Calculated properties

ordered GaTe0.25S0.75 (Cm, #8), Se replacing Te (Se(Te)), substitution level 1/4
functional: r2SCAN+D3(BJ)
a: 16.21 Å
unit-cell parameter b: 3.698 Å
c: 6.376 Å
average nearest-neighbor distance at the 3-coordinate dopant site: 2.426 Å
lattice volume change on a per-atom basis: -1.557 %